Simulation summary

* GeAlGaO4 in Cc: DFT-HSE06 (remark: doubtful: it includes the strain energy of another functional's geometry) alloy formation enthalpy from the Ama2 parent compounds GeGa2O4 and GeAl2O4 1.593 meV per atom
* ordered GeAl0.5Ga1.5O4 in P1: DFT-HSE06 (remark: doubtful: it includes the strain energy of another functional's geometry) alloy formation enthalpy from the Ama2 parent compounds GeGa2O4 and GeAl2O4 1.313 meV per atom